| compound | space group | case | theory | remark | formation energy [eV atom⁻¹] |
|---|---|---|---|---|---|
| Sc3TiPt2 | P4/mmm | - | PBEsol | - | -0.77 |
| ordered Ta0.5Nb0.5Pd | Pccm | superlattice with a 2 + 2 repeat | PBEsol | - | -0.33 |
| Pt2Co8WMo | P-4m2 | superlattice with a 1 + 1 repeat | PBEsol | - | -0.05 |
| TiHfGe | P4/mbm | superlattice with a 1 + 1 repeat | r²SCAN-L | doubtful: it includes the strain energy of another functional's geometry | -0.57 |
| NiCoWMo | P4/nmm | superlattice with a 1 + 1 repeat | PBEsol | - | 0.02 |
| SmLiTe2 | R-3m | - | r2SCAN | doubtful: the cell isn't fully relaxed | -1.44 |
| Ni3Li | Pm-3m | - | MACE-MPA-0 (machine-learned potential) | - | 0.03 |
| SnCo2Mn4Si | P-4m2 | superlattice with a 2 + 2 repeat | PBEsol | doubtful | -0.20 |
| NbTi3 | Pmmn | - | LDA | doubtful: it includes the strain energy of another functional's geometry | 0.07 |
| PbSnCo | P4/mbm | superlattice with a 1 + 1 repeat | PBEsol | - | 0.08 |
| VSr2O3 | P-3m1 | - | HSE06 | not the ground state | -2.57 |
| GaAl4Co4Ge | P-3m1 | superlattice with a 1 + 1 repeat | PBEsol | - | -0.42 |
| AgCuAs2S2 | P2_1/c | superlattice with a 2 + 2 repeat | LDA | doubtful: it includes the strain energy of another functional's geometry | -0.14 |
| Ni3Co3Ru2Ta2Ti2 | R3m | superlattice with a 2 + 2 repeat | r2SCAN | - | -0.19 |
| PdPtGe | P4/nmm | - | PET-OMat-S (machine-learned potential) | - | -0.45 |
| Au4K2AsP | Pc | superlattice with a 2 + 2 repeat | HSE06 | doubtful | -0.38 |
| ScKO2 | P6_3/mmc | - | PBEsol | - | -2.86 |
| ordered Hf1.5Zr1.5N | R-3 | superlattice with a 2 + 2 repeat | PBEsol | - | -1.05 |
| InCuAu3 | P3m1 | - | optB86b-vdW | doubtful: it includes the strain energy of another functional's geometry | 0.02 |
| Cs2BiSbTe4 | Pm | 1 + 1 superlattice | rMS-RPBEl | - | -0.55 |
| Y6AsPTe4 | P2_1/m | superlattice with a 2 + 2 repeat | PBEsol | - | -1.51 |
| AlB2-type LuB2 | P6/mmm | - | SCAN | doubtful: it includes the strain energy of another functional's geometry | -0.74 |
| Sn2Sb2O4ICl | Amm2 | - | PBEsol | doubtful: it relaxed to a cell whose proportions differ from the given one's by over 8% | -1.21 |
| Ba2SbSnP | P21/m | - | PBEsol | - | -0.83 |